Calculated properties

Compound  Space group  Case  Method  Remark  Lattice thermal conductivity at 300 K (perpendicular to c) [W/(m K)]  Lattice thermal conductivity at 300 K (along c) [W/(m K)]
4H-SiC  P6$_{3}$mc, no. 186  Sn$_{C}$ center, 4H polytype, hexagonal (h) C site, charge +2, no free-carrier scattering, 1e20 defects/cm³  PBEsol (partly with r2SCAN force constants) + T-matrix and Boltzmann transport  the same calculation in r2SCAN missed its lab check on dopants that give free carriers; the defect's scattering is probably a little low; rough, as its electronic state depends on the k-points; the force constants are rough; sensitive to a small gap between the defect's levels  96.8  96.7